r²SCAN predicts that calcium magnesium nitride (CaMg2N2) [#164] has a calculated density of 2.97 g/cm³, an energy above the convex hull of competing phases of -47 meV per atom and a cohesive energy of the solid of 4.01 eV per atom. r²SCAN predicts that Co3Ga4 [I-4m2] has a calculated density of 8.60 g/cm³, an energy above the convex hull of competing phases of 47 meV per atom, a cohesive energy of the solid of 3.80 eV per atom and a D(E_F) of 0.31 per eV per atom. r2SCAN+U gives sodium nickel tin oxide (Na2NiSnO4) [#13] a calculated density of 5.32 g/cm³ and an energy above the convex hull of competing phases of 1 meV per atom. r²SCAN predicts that lithium rhodium telluride (LiRhTe2) [#166] has a calculated density of 6.57 g/cm³, an energy above the convex hull of competing phases of 103 meV per atom and a cohesive energy of the solid of 3.51 eV per atom. r2SCAN+rVV10 predicts that Zn3Te2Se [#9] has a calculated density of 5.62 g/cm³, an energy above the convex hull of competing phases of 13 meV per atom and a cohesive energy of the solid of 2.75 eV per atom. r²SCAN gives thallium indium gallium oxide (TlIn2GaO5) [#62] a calculated density of 7.52 g/cm³ and a cohesive energy of the solid of 4.35 eV per atom. r²SCAN predicts that dicesium dimolybdate (Cs2Mo2O7) [#2] has a calculated density of 3.91 g/cm³, an energy above the convex hull of competing phases of 17 meV per atom and a cohesive energy of the solid of 5.17 eV per atom. r²SCAN predicts that Be6W5O20(O2)2 [#81] has a calculated density of 3.09 g/cm³ and a cohesive energy of the solid of 5.92 eV per atom. r²SCAN predicts that intermetallic Ca2ZnGa [#26] has a calculated density of 3.39 g/cm³, an energy above the convex hull of competing phases of 23 meV per atom, a cohesive energy of the solid of 2.50 eV per atom and a D(E_F) of 0.64 per eV per atom. r²SCAN gives La2Pd6Si [Fm-3m] a calculated density of 9.24 g/cm³, an energy above the convex hull of competing phases of 17 meV per atom, a cohesive energy of the solid of 5.01 eV per atom and a D(E_F) of 0.23 per eV per atom. r²SCAN predicts that thorium nitride (Th5N6) [#12] has a calculated density of 10.88 g/cm³, an energy above the convex hull of competing phases of 66 meV per atom, a cohesive energy of the solid of 7.05 eV per atom and a D(E_F) of 0.22 per eV per atom. r²SCAN gives palladium osmium oxide (PdOsO4) [#65] a calculated density of 9.14 g/cm³, an energy above the convex hull of competing phases of 30 meV per atom, a cohesive energy of the solid of 4.80 eV per atom and a D(E_F) of 0.24 per eV per atom. r2SCAN+U predicts that Ni19FeO20 [C2/c] has a calculated density of 6.73 g/cm³ and an energy above the convex hull of competing phases of 9 meV per atom. r²SCAN predicts that Ti14Nb5O4N17 [#2] has a calculated density of 5.88 g/cm³, an energy above the convex hull of competing phases of 84 meV per atom, a cohesive energy of the solid of 6.68 eV per atom and a D(E_F) of 0.35 per eV per atom. r²SCAN gives TlCaN [P4/nmm] a calculated density of 7.45 g/cm³, an energy above the convex hull of competing phases of 114 meV per atom, a cohesive energy of the solid of 3.46 eV per atom and a D(E_F) of 0.13 per eV per atom. r2SCAN+U gives calcium vanadium oxide (CaV2O4) [#70] a calculated density of 4.07 g/cm³ and an energy above the convex hull of competing phases of 77 meV per atom.